Calculated properties

monoclinic HfO2 in P2_1/c, substitutional carbon impurity at the oxygen site (CO), O site with Hf coordination number 4 and average bond distance 2.20 Å, supercell moment 0 μB for charge 0, 1 μB for charge -1
functional: HISS
remark: one charge is never the lowest (negative U); a lower electronic state was found; one vibration describes it poorly; from an extrapolated curve; such values missed their lab check
electron–phonon coupling strength (Huang–Rhys factor) in charge state -1, from the geometry of charge state 0: 110

Si, gallium–carbon defect pair (Ga_Si–C_i), total magnetic moment 0 μB for q = +1 and 1 μB for q = 0, metastable configuration at q = 0
functional: DD-r2SCAN
remark: it has rearranged away from the named sites; one vibration describes it poorly; from an extrapolated curve; such values missed their lab check
electron–phonon coupling strength (Huang–Rhys factor) in charge state 0, from the geometry of charge state +1: 37

alpha-quartz SiO2 in P3_221, arsenic–hydrogen defect pair (As_Si–H_i), total magnetic moment 0 μB for q = 0 and 1 μB for q = -1
functional: HISS
remark: it has rearranged away from the named sites; one charge is never the lowest (negative U); one vibration describes it poorly; from an extrapolated curve; such values missed their lab check
electron–phonon coupling strength (Huang–Rhys factor) in charge state -1, from the geometry of charge state 0: 89

β-Si3N4 in P6_3/m, substitutional sulfur impurity at the nitrogen site (SN), N site with Si coordination number 3 and average bond distance 1.73 Å, supercell moment 0 μB for charge +1, 1 μB for charge 0
functional: HISS
remark: one charge is never the lowest (negative U); one vibration describes it poorly; such values missed their lab check
electron–phonon coupling strength (Huang–Rhys factor) in charge state +1, from the geometry of charge state 0: 58
effective vibrational quantum ħΩ at charge +1 along the generalized coordinate Q between charge states +1 and 0: 47 meV
effective vibrational quantum ħΩ at charge 0 along the generalized coordinate Q between charge states +1 and 0: 37 meV
photoluminescence linewidth at 0 K for recombination of a valence-band hole with the defect in charge state 0: 0.64 eV

4H-SiC, phosphorus–hydrogen defect pair (P_Si–H_i), k-type Si site, M = 0 μB (q = +2), M = 1 μB (q = +1), metastable structure at q = +1
functional: DD-r2SCAN
remark: one charge is never the lowest (negative U); it has rearranged away from the named sites; the pair isn't bound at some charges; one vibration describes it poorly; such values missed their lab check
electron–phonon coupling strength (Huang–Rhys factor) in charge state +2, from the geometry of charge state +1: 15
effective vibrational quantum ħΩ at charge +2 along the generalized coordinate Q between charge states +2 and +1: 53 meV
effective vibrational quantum ħΩ at charge +1 along the generalized coordinate Q between charge states +2 and +1: 60 meV
photoluminescence linewidth at 0 K for recombination of a valence-band hole with the defect in charge state +1: 0.34 eV

corundum (Al2O3), interstitial iridium atom (Ir_i), total magnetic moment 0 μB for q = -1 and 1 μB for q = -2
functional: HSE06
remark: the same atoms are lower as another defect; one vibration describes it poorly; such values missed their lab check
electron–phonon coupling strength (Huang–Rhys factor) in charge state -1, from the geometry of charge state -2: 84
effective vibrational quantum ħΩ at charge -1 along the generalized coordinate Q between charge states -1 and -2: 29 meV
effective vibrational quantum ħΩ at charge -2 along the generalized coordinate Q between charge states -1 and -2: 29 meV
photoluminescence linewidth at 0 K for recombination of a valence-band hole with the defect in charge state -2: 0.59 eV

wurtzite GaN in P63mc, interstitial Au, net spin 0 μB at charge +1 and 1 μB at charge 0, in a metastable form at charge +1
functional: DD-r2SCAN
remark: one vibration describes it poorly; from an extrapolated curve; such values missed their lab check
electron–phonon coupling strength (Huang–Rhys factor) in charge state 0, from the geometry of charge state +1: 53

zinc-blende GaAs in F-43m, interstitial Ni, net spin 1 μB at charge +1 and 0 μB at charge 0, in a metastable form at charge 0
functional: HISS
remark: one vibration describes it poorly; such values missed their lab check
electron–phonon coupling strength (Huang–Rhys factor) in charge state +1, from the geometry of charge state 0: 21
effective vibrational quantum ħΩ at charge +1 along the generalized coordinate Q between charge states +1 and 0: 12 meV
electron–phonon coupling strength (Huang–Rhys factor) in charge state 0, from the geometry of charge state +1: 69
effective vibrational quantum ħΩ at charge 0 along the generalized coordinate Q between charge states +1 and 0: 10 meV